Relaxed structures from a DFT study of AlH3(N(CH3)3) adsorbed on Al/Co-terminated CoAl(110) precovered with 6.6 Cl per nm²

They can include metastable forms and reference structures, such as a clean host or a free molecule. Learned potentials proposed many of the starting structures, and made any amorphous part.

A slab (Al33C3Cl6Co32H12N), relaxed in rev-vdW-DF2 with the first 32 atoms held:
87
Lattice="9.8332 0 0 -3.2777 9.2708 0 0 0 25" pbc="T T F"
Al 0 0 6
Co 2.458 0 6
Al 4.917 0 6
Co 7.375 0 6
Co -0.819 2.318 6
Al 1.639 2.318 6
Co 4.097 2.318 6
Al 6.555 2.318 6
Al -1.639 4.635 6
Co 0.819 4.635 6
Al 3.278 4.635 6
Co 5.736 4.635 6
Co -2.458 6.953 6
Al 0 6.953 6
Co 2.458 6.953 6
Al 4.917 6.953 6
Co 0.819 1.159 8.007
Al 3.278 1.159 8.007
Co 5.736 1.159 8.007
Al 8.194 1.159 8.007
Al 0 3.477 8.007
Co 2.458 3.477 8.007
Al 4.917 3.477 8.007
Co 7.375 3.477 8.007
Co -0.819 5.794 8.007
Al 1.639 5.794 8.007
Co 4.097 5.794 8.007
Al 6.555 5.794 8.007
Al -1.639 8.112 8.007
Co 0.819 8.112 8.007
Al 3.278 8.112 8.007
Co 5.736 8.112 8.007
Al 0.008 0.008 9.99
Co 2.435 0.005 10.046
Al 1.648 2.325 9.997
Co 4.12 2.301 10.036
Al 6.563 2.307 9.984
Co 9.005 2.334 10.007
Al -1.641 4.645 10.002
Co 0.817 4.638 10.018
Al 3.279 4.633 9.992
Co 5.734 4.636 10.019
Co -2.442 6.945 10.037
Al -0.007 6.957 10.01
Co 2.437 6.965 10.031
Al 4.912 6.957 9.999
Al 1.635 9.264 10.003
Co 4.115 9.253 10.019
Co 0.869 1.169 11.896
Co 5.732 1.172 11.89
Co 7.392 3.444 11.95
Co 2.473 3.508 11.908
Co 4.101 5.778 11.895
Co 0.851 8.086 11.921
Co 5.742 8.165 11.894
Co -0.786 5.769 12.019
Al 8.2 1.165 12.092
Al 0.026 3.471 12.068
Al 4.959 3.476 12.115
Al 1.639 5.788 12.123
Al 6.47 5.819 12.088
Al 3.292 1.144 12.153
Al -1.634 8.085 12.195
Al 3.297 8.113 12.157
H 7.167 3.188 13.469
H -0.814 6.25 13.477
Al 7.982 4.752 13.847
Cl 6.62 0.611 14.009
Cl 0.361 2.041 14.011
Cl 3.529 3.088 14.005
H 6.522 5.55 13.967
Cl 3.279 6.372 14.008
Cl 6.536 8.151 14.023
Cl 0.181 8.786 14.06
H 0.651 4.033 15.534
H 0.454 5.812 15.563
N -1.355 4.719 15.796
H 8.49 2.596 15.952
C 0.118 4.865 16.007
H -1.688 6.812 15.983
H 6.903 3.367 16.246
H 6.715 5.798 16.313
C 7.985 3.453 16.413
C -2.033 5.879 16.448
H 0.326 4.872 17.09
H 8.189 3.471 17.496
H -1.781 5.882 17.521

A slab (Al33C3Cl6Co32H12N), relaxed in rev-vdW-DF2 with the first 32 atoms held:
87
Lattice="9.8332 0 0 -3.2777 9.2708 0 0 0 25" pbc="T T F"
Al 0 0 6
Co 2.458 0 6
Al 4.917 0 6
Co 7.375 0 6
Co -0.819 2.318 6
Al 1.639 2.318 6
Co 4.097 2.318 6
Al 6.555 2.318 6
Al -1.639 4.635 6
Co 0.819 4.635 6
Al 3.278 4.635 6
Co 5.736 4.635 6
Co -2.458 6.953 6
Al 0 6.953 6
Co 2.458 6.953 6
Al 4.917 6.953 6
Co 0.819 1.159 8.007
Al 3.278 1.159 8.007
Co 5.736 1.159 8.007
Al 8.194 1.159 8.007
Al 0 3.477 8.007
Co 2.458 3.477 8.007
Al 4.917 3.477 8.007
Co 7.375 3.477 8.007
Co -0.819 5.794 8.007
Al 1.639 5.794 8.007
Co 4.097 5.794 8.007
Al 6.555 5.794 8.007
Al -1.639 8.112 8.007
Co 0.819 8.112 8.007
Al 3.278 8.112 8.007
Co 5.736 8.112 8.007
Al 0.01 0 9.96
Al 4.922 0.011 9.996
Co -0.817 2.327 10.005
Al 1.64 2.3 10.011
Al 6.554 2.333 10.014
Co 0.812 4.633 10.017
Al 3.273 4.617 10.023
Al 8.19 4.643 9.998
Co -2.44 6.937 10.01
Al 4.908 6.949 10.006
Al 0.013 6.951 9.986
Co 2.445 6.962 10.024
Co -0.821 9.266 10.016
Co 4.107 9.267 10.015
Co 4.109 2.324 10.051
Co 5.726 4.629 10.052
Co 0.754 1.075 11.922
Co 5.711 1.204 11.903
Co 2.489 3.366 11.943
Co 4.103 5.738 11.922
Co 0.879 8.104 11.898
Co 5.751 8.198 11.864
Co 7.412 3.511 11.996
Co -0.753 5.778 11.982
Al -1.57 8.031 12.029
Al 3.28 1.121 12.127
Al 8.148 1.216 12.062
Al 0.014 3.46 12.056
Al 1.651 5.784 12.093
Al 6.465 5.864 12.073
Al 3.318 8.102 12.125
Al 4.945 3.478 12.534
H 7.357 3.22 13.514
H -0.565 6.131 13.471
Cl -2.955 8.894 13.791
Al 7.963 4.893 13.864
H 6.611 5.897 13.923
Cl 6.771 0.526 13.962
Cl 1.398 3.188 13.987
Cl 3.141 6.266 13.987
Cl 0.34 8.928 14.018
Cl 4.858 3.37 14.794
H -0.626 2.84 15.734
H 0.622 4.984 15.652
N -1.496 4.782 15.832
H -0.269 6.523 15.854
H 7.436 2.869 16.032
C -0.213 5.472 16.169
C 8.394 3.353 16.264
H 6.273 4.985 16.316
H 7.191 6.522 16.266
C 7.227 5.466 16.566
H 8.581 3.311 17.35
H -0.056 5.421 17.259
H 7.422 5.394 17.648

A slab (Al33C3Cl6Co32H12N), relaxed in rev-vdW-DF2 with the first 32 atoms held:
87
Lattice="9.8332 0 0 -3.2777 9.2708 0 0 0 25" pbc="T T F"
Al 0 0 6
Co 2.458 0 6
Al 4.917 0 6
Co 7.375 0 6
Co -0.819 2.318 6
Al 1.639 2.318 6
Co 4.097 2.318 6
Al 6.555 2.318 6
Al -1.639 4.635 6
Co 0.819 4.635 6
Al 3.278 4.635 6
Co 5.736 4.635 6
Co -2.458 6.953 6
Al 0 6.953 6
Co 2.458 6.953 6
Al 4.917 6.953 6
Co 0.819 1.159 8.007
Al 3.278 1.159 8.007
Co 5.736 1.159 8.007
Al 8.194 1.159 8.007
Al 0 3.477 8.007
Co 2.458 3.477 8.007
Al 4.917 3.477 8.007
Co 7.375 3.477 8.007
Co -0.819 5.794 8.007
Al 1.639 5.794 8.007
Co 4.097 5.794 8.007
Al 6.555 5.794 8.007
Al -1.639 8.112 8.007
Co 0.819 8.112 8.007
Al 3.278 8.112 8.007
Co 5.736 8.112 8.007
Al -0.002 0.016 10.014
Co 2.46 0.009 10.005
Al 1.634 2.325 9.998
Co 4.09 2.315 10.018
Al 6.55 2.299 10.023
Co 0.837 4.619 10.009
Al 3.29 4.633 9.986
Co 5.722 4.645 10.024
Al 8.185 4.632 10.006
Co 2.457 6.949 10.016
Co -2.449 6.95 10.015
Al 0.01 6.953 9.96
Al 4.921 6.965 9.996
Al 1.64 9.254 10.012
Co 7.386 0.007 10.052
Co 9.004 2.311 10.051
Co 5.766 1.05 11.944
Co 7.38 3.421 11.922
Co 4.156 5.787 11.898
Co -0.806 5.882 11.863
Co 0.752 8.029 11.922
Co 5.71 8.159 11.903
Co 0.855 1.195 11.996
Co 2.523 3.462 11.982
Al 1.707 5.714 12.029
Al 3.291 1.143 12.057
Al -0.091 3.547 12.071
Al 4.927 3.467 12.093
Al 6.595 5.786 12.126
Al 3.279 8.074 12.127
Al -1.686 8.17 12.063
Al 8.222 1.161 12.534
H 0.807 0.903 13.514
H 2.716 3.81 13.471
Cl 0.322 6.578 13.79
Al 1.406 2.578 13.863
H 0.053 3.582 13.919
Cl 4.673 0.875 13.989
Cl 6.418 3.95 13.987
Cl 3.617 6.609 14.018
Cl 6.77 7.48 13.963
Cl 8.137 1.056 14.795
H 2.633 0.531 15.75
H 3.892 2.671 15.654
N 1.773 2.478 15.833
H 3.006 4.214 15.854
H 0.86 0.571 16.037
C 3.058 3.163 16.171
C 1.82 1.05 16.273
H -0.291 2.692 16.312
H 0.633 4.225 16.252
C 0.664 3.172 16.559
H 3.215 3.113 17.26
H 2 1.013 17.359
H 0.857 3.106 17.643

A slab (Al33C3Cl6Co32H12N), relaxed in rev-vdW-DF2 with the first 32 atoms held:
87
Lattice="9.8332 0 0 -3.2777 9.2708 0 0 0 25" pbc="T T F"
Al 0 0 6
Co 2.458 0 6
Al 4.917 0 6
Co 7.375 0 6
Co -0.819 2.318 6
Al 1.639 2.318 6
Co 4.097 2.318 6
Al 6.555 2.318 6
Al -1.639 4.635 6
Co 0.819 4.635 6
Al 3.278 4.635 6
Co 5.736 4.635 6
Co -2.458 6.953 6
Al 0 6.953 6
Co 2.458 6.953 6
Al 4.917 6.953 6
Co 0.819 1.159 8.007
Al 3.278 1.159 8.007
Co 5.736 1.159 8.007
Al 8.194 1.159 8.007
Al 0 3.477 8.007
Co 2.458 3.477 8.007
Al 4.917 3.477 8.007
Co 7.375 3.477 8.007
Co -0.819 5.794 8.007
Al 1.639 5.794 8.007
Co 4.097 5.794 8.007
Al 6.555 5.794 8.007
Al -1.639 8.112 8.007
Co 0.819 8.112 8.007
Al 3.278 8.112 8.007
Co 5.736 8.112 8.007
Al 4.919 0.011 10.01
Co 7.379 0.014 10.048
Al 9.822 -0.001 10.005
Al 1.635 2.308 9.993
Co 4.089 2.33 10.021
Al 6.573 2.33 10.018
Co 9.015 2.302 10.045
Al -1.621 4.642 10.009
Co 0.818 4.641 10.028
Al 3.282 4.627 9.987
Co 5.732 4.642 10.011
Al -0.005 6.933 9.981
Co 2.475 6.943 10.016
Co 7.367 6.949 10.003
Al 4.902 6.959 9.992
Co -0.808 9.257 10.011
Co 0.782 1.157 11.897
Co 5.8 1.191 11.929
Co 2.496 3.42 11.897
Co 7.501 3.482 11.932
Co 0.741 8.068 11.874
Co 4.133 5.743 11.987
Co -0.793 5.839 11.999
Al 1.738 5.75 12.035
Al 6.535 5.802 12.006
Co 5.724 8.082 11.981
Al 3.306 1.123 12.106
Al 0.062 3.456 12.116
Al 4.93 3.477 12.1
Al -1.7 8.131 12.058
Al 3.189 8.19 12.069
Al 8.216 1.136 12.531
H 3.752 5.517 13.461
H 5.99 8.249 13.493
Cl 0.582 6.822 13.815
Al 4.624 7.103 13.847
Cl 7.579 4.763 13.871
H 3.238 8.054 13.923
Cl 1.794 0.407 13.961
Cl 5.055 1.992 14.005
Cl 1.537 3.654 14.022
Cl 8.299 1.282 14.793
H 5.548 4.747 15.57
H 7.031 6.726 15.686
H 3.788 4.954 15.807
N 4.905 6.768 15.804
H 6.318 8.342 16.009
C 4.781 5.311 16.113
C 6.247 7.268 16.23
H 2.86 7.146 16.255
H 3.928 8.583 16.332
C 3.85 7.511 16.559
H 4.909 5.161 17.197
H 6.368 7.099 17.312
H 3.996 7.338 17.638

A slab (Al33C3Cl6Co32H12N), relaxed in rev-vdW-DF2 with the first 32 atoms held:
87
Lattice="9.8332 0 0 -3.2777 9.2708 0 0 0 25" pbc="T T F"
Al 0 0 6
Co 2.458 0 6
Al 4.917 0 6
Co 7.375 0 6
Co -0.819 2.318 6
Al 1.639 2.318 6
Co 4.097 2.318 6
Al 6.555 2.318 6
Al -1.639 4.635 6
Co 0.819 4.635 6
Al 3.278 4.635 6
Co 5.736 4.635 6
Co -2.458 6.953 6
Al 0 6.953 6
Co 2.458 6.953 6
Al 4.917 6.953 6
Co 0.819 1.159 8.007
Al 3.278 1.159 8.007
Co 5.736 1.159 8.007
Al 8.194 1.159 8.007
Al 0 3.477 8.007
Co 2.458 3.477 8.007
Al 4.917 3.477 8.007
Co 7.375 3.477 8.007
Co -0.819 5.794 8.007
Al 1.639 5.794 8.007
Co 4.097 5.794 8.007
Al 6.555 5.794 8.007
Al -1.639 8.112 8.007
Co 0.819 8.112 8.007
Al 3.278 8.112 8.007
Co 5.736 8.112 8.007
Al 0.008 0.007 9.958
Al 4.919 0.002 9.992
Co 7.387 0.001 10.011
Co -0.824 2.333 10.023
Al 1.635 2.306 10.033
Co 4.109 2.303 10.042
Al 6.559 2.326 9.999
Al -1.637 4.639 10.016
Co 0.815 4.618 10.033
Al 3.269 4.629 10.005
Co 5.727 4.649 10.023
Co -2.444 6.939 10.012
Al 0.009 6.943 9.997
Co 2.44 6.965 10.026
Al 4.911 6.965 10.001
Co -0.822 9.268 10.018
Co 0.733 1.093 11.924
Co 5.701 1.187 11.889
Co 2.439 3.496 11.941
Co 4.103 5.787 11.899
Co 0.867 8.112 11.903
Co 5.746 8.216 11.863
Co 7.363 3.509 11.984
Co -0.769 5.768 11.998
Al -1.579 8.04 12.036
Al 8.135 1.224 12.1
Al 4.927 3.489 12.13
Al 1.632 5.795 12.122
Al 6.499 5.858 12.091
Al 3.309 8.123 12.126
Al 3.231 1.156 12.151
Al 0.032 3.423 12.223
H 6.973 3.374 13.49
H -0.734 6.158 13.506
H 6.649 5.887 13.782
Cl -2.968 8.957 13.79
Cl 6.713 0.691 14.012
Cl 3.447 3.104 14.032
Al 8.003 4.772 13.994
Cl 3.253 6.418 13.999
Cl 0.319 8.868 14.014
Cl -0.013 3.502 14.751
H 5.291 5.127 15.547
H 6.128 6.698 15.646
N 7.374 4.997 15.982
H 6.469 3.083 16.117
C 6.06 5.696 16.085
H -1.345 6.793 16.185
H 8.175 3.136 16.64
C 7.223 3.674 16.654
H -0.469 5.307 16.667
C -1.438 5.82 16.69
H 5.783 5.775 17.149
H 6.894 3.83 17.694
H -1.75 5.981 17.735

A slab (Al33C3Cl6Co32H12N), relaxed in rev-vdW-DF2 with the first 32 atoms held:
87
Lattice="9.8332 0 0 -3.2777 9.2708 0 0 0 27.5" pbc="T T F"
Al 0 0 6
Co 2.458 0 6
Al 4.917 0 6
Co 7.375 0 6
Co -0.819 2.318 6
Al 1.639 2.318 6
Co 4.097 2.318 6
Al 6.555 2.318 6
Al -1.639 4.635 6
Co 0.819 4.635 6
Al 3.278 4.635 6
Co 5.736 4.635 6
Co -2.458 6.953 6
Al 0 6.953 6
Co 2.458 6.953 6
Al 4.917 6.953 6
Co 0.819 1.159 8.007
Al 3.278 1.159 8.007
Co 5.736 1.159 8.007
Al 8.194 1.159 8.007
Al 0 3.477 8.007
Co 2.458 3.477 8.007
Al 4.917 3.477 8.007
Co 7.375 3.477 8.007
Co -0.819 5.794 8.007
Al 1.639 5.794 8.007
Co 4.097 5.794 8.007
Al 6.555 5.794 8.007
Al -1.639 8.112 8.007
Co 0.819 8.112 8.007
Al 3.278 8.112 8.007
Co 5.736 8.112 8.007
Co 7.372 -0.001 10.026
Al 1.644 2.307 10.032
Co 4.095 2.307 10.036
Al 6.561 2.309 10.027
Co 9.013 2.306 10.034
Al -1.618 4.628 10.005
Co 0.835 4.63 10.003
Al 3.3 4.628 10.001
Co 5.752 4.631 10.009
Al 0.006 6.948 9.964
Al 4.926 6.95 9.97
Co -2.45 6.955 9.998
Co 2.468 6.954 9.987
Co -0.825 9.27 10.031
Al 1.631 9.269 10.021
Al 6.548 9.263 10.032
Co 2.588 3.426 11.936
Co 7.506 3.417 11.933
Co -0.675 5.79 11.896
Co 4.248 5.78 11.889
Co 5.774 7.949 11.929
Co 0.868 7.954 11.903
Co 0.889 1.072 11.975
Co 5.807 1.076 11.963
Al 1.775 5.719 12.049
Al 0.077 3.463 12.087
Al 4.993 3.458 12.089
Al 6.698 5.719 12.078
Al -1.662 8.096 12.093
Al 3.246 8.099 12.061
Al 3.308 1.112 12.167
Al 8.228 1.107 12.161
Cl -0.259 7.165 13.765
Cl 4.483 7.161 13.79
Cl 4.768 1.239 14.028
Cl -0.143 1.306 14.04
Cl 6.693 4.118 13.972
Cl 1.858 4.228 13.984
H 6.986 7.176 15.098
H -1.145 5.103 15.778
Al -2.413 7.833 16.501
H -1.045 8.682 16.521
H 0.091 6.1 16.602
H 6.454 4.962 16.667
C -0.756 5.418 16.754
H -0.417 4.528 17.312
N -1.823 6.123 17.507
H 6.226 8.335 17.459
C 6.839 5.226 17.66
H 7.129 4.305 18.194
H 6.056 5.751 18.221
H -0.448 7.175 18.717
C -1.313 6.512 18.842
H -1.014 5.616 19.412
H -2.1 7.049 19.387

A slab (Al33C3Cl6Co32H12N), relaxed in rev-vdW-DF2 with the first 32 atoms held:
87
Lattice="9.8332 0 0 -3.2777 9.2708 0 0 0 27.5" pbc="T T F"
Al 0 0 6
Co 2.458 0 6
Al 4.917 0 6
Co 7.375 0 6
Co -0.819 2.318 6
Al 1.639 2.318 6
Co 4.097 2.318 6
Al 6.555 2.318 6
Al -1.639 4.635 6
Co 0.819 4.635 6
Al 3.278 4.635 6
Co 5.736 4.635 6
Co -2.458 6.953 6
Al 0 6.953 6
Co 2.458 6.953 6
Al 4.917 6.953 6
Co 0.819 1.159 8.007
Al 3.278 1.159 8.007
Co 5.736 1.159 8.007
Al 8.194 1.159 8.007
Al 0 3.477 8.007
Co 2.458 3.477 8.007
Al 4.917 3.477 8.007
Co 7.375 3.477 8.007
Co -0.819 5.794 8.007
Al 1.639 5.794 8.007
Co 4.097 5.794 8.007
Al 6.555 5.794 8.007
Al -1.639 8.112 8.007
Co 0.819 8.112 8.007
Al 3.278 8.112 8.007
Co 5.736 8.112 8.007
Al 1.647 2.312 10.029
Co 4.096 2.308 10.036
Al 6.561 2.31 10.027
Co 9.012 2.309 10.037
Al -1.62 4.629 10.003
Co 0.835 4.632 10.008
Al 3.298 4.631 10.002
Co 5.75 4.635 10.006
Co -2.451 6.955 10.002
Al 0.005 6.95 9.971
Co 2.463 6.954 9.997
Al 4.924 6.953 9.969
Co -0.826 9.269 10.032
Al 1.628 9.265 10.028
Co 4.088 9.268 10.024
Al 6.548 9.265 10.029
Co 2.594 3.437 11.938
Co 7.499 3.429 11.934
Co -0.673 5.776 11.894
Co 4.246 5.789 11.887
Co 0.854 7.956 11.926
Co 5.772 7.96 11.931
Co 0.902 1.084 11.962
Co 5.808 1.08 11.969
Al 8.23 1.102 12.134
Al 0.077 3.455 12.095
Al 4.997 3.462 12.086
Al 1.768 5.723 12.074
Al 6.689 5.727 12.074
Al -1.669 8.102 12.101
Al 3.245 8.098 12.078
Al 3.314 1.115 12.157
Cl -0.33 7.127 13.8
Cl 4.552 7.189 13.801
Cl 4.794 1.308 14.04
Cl -0.11 1.548 13.987
Cl 6.743 4.234 13.974
Cl 1.996 4.304 14.002
H -2.751 7.96 15.687
H -0.034 8.931 15.957
H 1.458 1.207 16.318
C 0.147 8.862 17.036
Al -2.496 7.636 17.249
H 4.174 0.349 17.323
H 0.525 7.86 17.278
C 1.618 1.16 17.403
H -1.644 6.309 17.577
H 2.328 1.95 17.703
N -1.126 9.093 17.76
H 0.657 1.317 17.911
H 6.129 8.006 18.25
C -0.885 9.02 19.221
H 3.118 0.522 19.528
H -0.488 8.027 19.47
H -1.834 9.172 19.751

A slab (Al32Cl6Co32), relaxed in rev-vdW-DF2 with the first 32 atoms held:
70
Lattice="9.8332 0 0 -3.2777 9.2708 0 0 0 25" pbc="T T F"
Al 0 0 6
Co 2.458 0 6
Al 4.917 0 6
Co 7.375 0 6
Co -0.819 2.318 6
Al 1.639 2.318 6
Co 4.097 2.318 6
Al 6.555 2.318 6
Al -1.639 4.635 6
Co 0.819 4.635 6
Al 3.278 4.635 6
Co 5.736 4.635 6
Co -2.458 6.953 6
Al 0 6.953 6
Co 2.458 6.953 6
Al 4.917 6.953 6
Co 0.819 1.159 8.007
Al 3.278 1.159 8.007
Co 5.736 1.159 8.007
Al 8.194 1.159 8.007
Al 0 3.477 8.007
Co 2.458 3.477 8.007
Al 4.917 3.477 8.007
Co 7.375 3.477 8.007
Co -0.819 5.794 8.007
Al 1.639 5.794 8.007
Co 4.097 5.794 8.007
Al 6.555 5.794 8.007
Al -1.639 8.112 8.007
Co 0.819 8.112 8.007
Al 3.278 8.112 8.007
Co 5.736 8.112 8.007
Al 0.007 0.003 9.969
Al 4.914 0.011 10.011
Co 7.381 0.002 10.019
Co -0.816 2.322 10.016
Al 1.647 2.304 10.033
Al 6.56 2.334 10.015
Co 0.824 4.61 10.016
Al 3.273 4.636 10.021
Co 5.712 4.642 10.003
Al 8.193 4.636 9.983
Al -0.001 6.938 10.017
Co -2.445 6.953 9.986
Co 2.44 6.969 10.025
Al 4.906 6.968 10
Co -0.824 9.269 10.029
Co 4.106 2.31 10.053
Co 0.723 1.102 11.941
Co 5.712 1.229 11.924
Co 7.334 3.615 11.932
Co 4.126 5.818 11.939
Co 0.857 8.113 11.931
Co 5.749 8.197 11.891
Co 2.416 3.539 11.972
Co -0.906 5.741 11.953
Al 6.495 5.871 12.012
Al 8.145 1.222 12.078
Al 0.053 3.405 12.104
Al 1.591 5.815 12.073
Al -1.583 8.037 12.062
Al 3.282 8.139 12.12
Al 3.22 1.18 12.15
Al 4.906 3.507 12.167
Cl -1.278 4.358 13.829
Cl -2.958 8.991 13.791
Cl 6.791 1.107 13.997
Cl 3.396 3.218 14.033
Cl 3.485 6.679 13.995
Cl 0.373 8.962 13.991
